DFT results

the Nb-Ru-Ir-Mo compound NbRuIrMo (space group Pmmm) was studied in MACE-MPA-0 (machine-learned potential), where its cell volume per atom equals 15.7 Å³/atom.
Within vdW-DF-cx, CsRbLi2S2 (space group P4mm) is found to have a cell volume per atom of 24.6 Å³/atom.